First-principles data

Compound  Space group  Case  Theory  Result
rock salt CsBr  -  -  DFT (PBEsol)  electron effective mass m* 0.37 m₀
tetragonal ScAsO$_{4}$  I4$_{1}$/a, no. 88  -  MACE-MPA-0 (machine-learned potential)  bulk modulus 154 GPa
monoclinic AlIn$_{2}$YN$_{4}$  Pm, no. 6  -  GW (G0W0@PBEsol)  computed band gap 1.42 eV
SnGeBi$_{4}$Te$_{8}$  -  2D slab, +1.2% in-plane biaxial strain  DFT (PBEsol)  electron effective mass m* 0.10 m₀
tetragonal BaK$_{3}$Se$_{2}$Br  P4/mmm, no. 123  -  rev-vdW-DF2  electron effective mass m* 0.30 m₀
monoclinic InSc$_{4}$Y$_{3}$N$_{8}$  Pm, no. 6  P = 1.5 GPa  DFT (PBE)  volume per atom 12.9 Å^3/atom
rhombohedral AlGa$_{4}$InP$_{6}$  R3, no. 146  biaxial ε$_{∥}$ = -2%, (0001) plane  HSE06@PBE  computed minimum direct energy gap 2.382 eV
orthorhombic Ti$_{2}$N$_{2}$O  Cmc2$_{1}$, no. 36  -  r2SCAN meta-GGA  computed minimum direct energy gap 2.456 eV